Computed values

crystal	symmetry	case	theory	result
Y$_6$P$_3$SeS$_2$	C2/m, No. 12	-	r2SCAN meta-GGA	plasma energy ħω_p 4.58 eV; rms electron group velocity at E$_F$ 7.58 ×10⁵ m/s; product of electrical resistivity ρ and carrier mean free path λ 18.6 ×10⁻¹⁶ Ω m²; minimum plasma frequency 4.13 eV; ħω_p (max) 4.90 eV; resistivity × MFP along the best axis 16.8 ×10⁻¹⁶ Ω m²
Ta$_3$SiC	Cmcm, No. 63	-	r2SCAN meta-GGA	unscreened intraband plasma energy 3.93 eV; smallest principal Drude plasma energy ħω_p 3.23 eV; lowest plasmon energy 21.51 eV; fraction of incident sunlight absorbed by an opaque specimen 43 %; luminous transmittance of a 10 nm thick film 24 %; hyperbolic bandwidth 0.00 eV
LiOsF$_6$	R$\bar{3}$, No. 148	-	r2SCAN meta-GGA	second-order elastic constant C$_{11}$ 36.7 GPa; second-order elastic constant C$_{12}$ -3.8 GPa; second-order elastic constant C$_{13}$ 15.1 GPa; second-order elastic constant C$_{33}$ 58.7 GPa; second-order elastic constant C$_{44}$ 24.6 GPa; second-order elastic constant C$_{14}$ -7.6 GPa
Nb$_2$V$_5$Mo$_4$	P$\bar{1}$, No. 2	-	r2SCAN meta-GGA	400–700 nm absorption cross section per volume of a sphere in water in the small-particle limit 11 μm²/μm³; 700–1350 nm absorption cross section per volume of a sphere in water in the small-particle limit 3.8 μm²/μm³
CaMg$_3$Pd	Cmmm, No. 65	-	r2SCAN meta-GGA	imaginary part of the interband dielectric function at 3 eV 3.8; imaginary part of the interband dielectric function at 5 eV 3.1
La$_2$ScPt$_3$Ga$_4$	P$\bar{4}$m2, No. 115	-	r2SCAN meta-GGA	400–700 nm absorption cross section per volume of a sphere in water in the small-particle limit 21 μm²/μm³; 700–1350 nm absorption cross section per volume of a sphere in water in the small-particle limit 6.2 μm²/μm³
Ag$_2$AuGaF$_6$	C2/m, No. 12	-	r2SCAN meta-GGA	shear modulus of elasticity 17.6 GPa; elastic modulus (E) 47.8 GPa; Poisson ratio 0.36; crystallographic density D$_x$ 7.08 g/cm³; bulk modulus B 50.7 GPa; universal elastic anisotropy index 3.0
Mg$_2$Fe$_3$Sb	R$\bar{3}$m, No. 166	121Sb Mössbauer parameters	r2SCAN meta-GGA	Sb isomer shift relative to InSb 2.32 mm/s; quadrupolar coupling constant at the Sb nucleus 5.72 mm/s; principal EFG component V$_{zz}$ at the Sb site -13.0 ×10²¹ V/m²; EFG asymmetry (Sb) 0.00